First-principles data

formula & symmetry & system & functional & remark & ΔE_sub [eV] \\
\hline
montroydite (HgO) & Pnma & N substituting for O, 1 in 16 & SevenNet-l3i5+D3(BJ) (machine-learned potential) & - & 3.02 \\
HgTe & #216 & Se_Te, 1 out of 16 & PET-MAD-S 1.6 (machine-learned potential) & - & -0.04 \\
PtCuAl4 & #166 & Si_Al (10-fold site), 1 out of 16 & SevenNet-0 (machine-learned potential) & - & 0.44 \\
Ge3C & #115 & P_C, 1 out of 8 & PET-OMat-S (machine-learned potential) & - & -1.38 \\
In2GaTe3 & P-3m1 & Sn substituting for Ga, 1 in 4 & PET-OMat-S (machine-learned potential) & - & -0.17 \\
Sn2SiGe3 & #156 & Al_Sn (next to 3 Ge and 1 Si), 1 out of 8 & LDA & - & -0.01 \\
Cs2LiIrC6N6 & #225 & Rb_Cs, 1 out of 4 & r²SCAN & doubtful: it includes the strain energy of another functional's geometry & 0.35 \\
ordered Si0.5Sn0.5 & #156 & Co_Si (next to 1 Si and 3 Sn), 1 out of 12 & WC & doubtful: it includes the strain energy of another functional's geometry & 1.41 \\
trigonal Se & #152 & Br_Se, 1 out of 27 & PBE+D3(BJ) & - & 0.47 \\
MoSSe & #164 & Cr_Mo, 1 in every 8, with -3% equibiaxial strain parallel to (0001) in the ordered crystal's frame & PBE+D3(BJ) & doubtful & 0.59 \\
FePtNi6 & #123 & Ag_Pt, 1 out of 4 & PBE & - & 0.91 \\
Li3As & #191 & Hg_Li (2-fold site), 1 out of 24 & PBE+D3(BJ) & doubtful: it includes the strain energy of another functional's geometry & 1.01 \\
La2PbS4 & I-42d & Au substituting for Pb, 1 in 4 & PET-OMAD-S+D3(BJ) (machine-learned potential) & - & 1.91 \\
Ge3Si3N8 & Imm2 & Al substituting for Ge (6-fold site), 1 in 6 & SevenNet-0+D3(BJ) (machine-learned potential) & - & -1.59 \\
Nb4WCN4 & #156 & S_C, 1 out of 4 & PET-MAD-S 1.6 (machine-learned potential) & - & 0.25 \\
ZnSiSb2 & #160 & Ge_Si, 1 out of 13 & r²SCAN & doubtful: it includes the strain energy of another functional's geometry & -0.24 \\